## GaCu2Zr (P63/mmc, hexagonal)
DFT-HSE06 results
remark: doubtful: it includes the strain energy of another functional's geometry
heat of formation: -0.36 eV per atom

## InCaO2I (C2/m, monoclinic)
DFT (LDA) results
K0: 63 GPa